First-principles data

## In2GaAlS5O (space group Cm)
DFT (r2SCAN) results
hole eff. mass (directional harmonic avg.): 1.217 mₑ

## MoNiSi (space group F-43m)
DFT-PBE results
C12: 153.3 GPa
C44: 46.26 GPa
maximum atom-resolved spin moment: 1.112 Bohr magnetons
Poisson's ratio (Hill): 0.389
longitudinal wave speed c_L in a polycrystal: 5.836 km s⁻¹
S-wave velocity of the polycrystalline material: 2.483 km s⁻¹

## ordered ZrGe0.75Sn0.25 (space group P3m1), under biaxial strain of -1.2% in the (0001) plane
PET-OMat-S (machine-learned potential) results
strain energy per atom: 2.005 meV/atom
average in-plane normal stress (+ tensile, − compressive): -1.170 GPa

## ordered Ga0.75Al0.25N (space group P3m1)
DFT (LDA) results
remark: doubtful: it includes the strain energy of another functional's geometry
formation energy per atom: -1.04 eV per atom

## AlInCO (space group R3m), under 20 GPa
PET-MAD-S 1.6 (machine-learned potential) results
volume: 12.4 A^3/atom

## AlMoCo4 (space group F-43m)
DFT-PBEsol results
remark: doubtful
magnetization M: 0.13 μ_B/atom

## ordered Sn0.5Ge0.5O2 (space group I41md)
DFT-PBE results
CBM effective mass: 0.18 mₑ

## Al3PN4 (space group P3m1)
DFT-PBE results
volumetric mass density: 3.191 g/cm3
average nearest-neighbor distance ⟨d_NN⟩: 1.881 Å
unit cell dimension a: 3.246 Å
c-axis length: 19.15 Å
P-site bond distance averaged over the first neighbor shell: 1.775 Å

## w-aluminium nitride
GW (G₀W₀@PBE) results
calculated minimum direct energy gap: 5.868 eV
lab value: band gap = 6.2 eV (wurtzite, 300 K, direct)

## rock-salt zirconium(III) nitride, +1% [111] uniaxial strain
DFT-PBE results
N(E) within ~0.2 eV of E_F: 0.335 states/eV per atom
Fermi velocity averaged over the Fermi surface: 10.16 10⁵ m/s
strain energy per atom: 1.290 meV/atom
σ_uniaxial (tensile > 0): 3.114 GPa

## FePtPdNi (space group Pmm2)
revPBE results
remark: doubtful: it includes the strain energy of another functional's geometry
formation energy per atom: -0.15 eV per atom

## TaSbO5 (space group Cmcm)
DFT (r2SCAN) results
remark: doubtful: it includes the strain energy of another functional's geometry
formation energy per atom: -2.25 eV per atom

## rock-salt tin monocarbide
DFT (r2SCAN) results
N(E) within ~0.2 eV of E_F: 0.385 states/eV per atom
Fermi velocity averaged over the Fermi surface: 6.505 10⁵ m/s

## ScYN2 (space group P4/mmm)
RPBE results
lowest optical-branch frequency at the BZ center (negative for an imaginary mode): -163.7 1/cm

## cadmium germanium diarsenide (space group Amm2), under biaxial strain of +1% in the (001) plane
SevenNet-0 (machine-learned potential) results
volume: 26.9 A^3/atom

## ferrous chromite (space group Fd-3m), under biaxial strain of -1% in the (001) plane
DFT-PBEsol results
magnetization M: 0.28 μ_B/atom
lab value: unstrained FeCr2O4 (spinel, Fd-3m): saturation moment per atom = 0.12 μB (4 K)

## V2NbCN2 (space group Pm)
DFT (r2SCAN) results
N(E) within ~0.2 eV of E_F: 0.220 states/eV per atom

## ZnZr2NiIn (space group Cmmm)
PET-OMat-S (machine-learned potential) results
modulus of rigidity (Hill average): 54.02 GPa
polycrystalline Young's modulus (Hill): 138.7 GPa
Poisson's ratio (Hill): 0.284
longitudinal wave speed c_L in a polycrystal: 4.854 km s⁻¹
S-wave velocity of the polycrystalline material: 2.667 km s⁻¹
θ_D^el: 335.1 K

## IrRh2 (space group P-3m1), under biaxial strain of -2.4% in the (0001) plane
DFT-PBE results
N(E) within ~0.2 eV of E_F: 1.166 states/eV per atom
strain energy per atom: 35.45 meV/atom
average in-plane normal stress (+ tensile, − compressive): -17.77 GPa

## Cs3TaO8 (space group I-42m), under biaxial strain of -1.5% in the (110) plane
DFT (r2SCAN) results
volume: 18.8 A^3/atom

## GeIn2Te4 (space group I-4m2), under 2 GPa
DFT-PBEsol results
volume: 28.3 A^3/atom

## Ca4Li2PbBi (space group R-3m)
DFT-PBE results
volume: 29.0 A^3/atom

## ordered Mg0.4Zn0.6S (space group R3m), under biaxial strain of -3% in the (0001) plane
DFT-PBEsol results
hole eff. mass (directional harmonic avg.): 0.518 mₑ
strain energy per atom: 16.13 meV/atom
average in-plane normal stress (+ tensile, − compressive): -4.212 GPa

## Ge2As2Te5 (space group P-3m1), under biaxial strain of +2% in the (0001) plane
rev-vdW-DF2 results
calculated minimum direct energy gap: 0.333 eV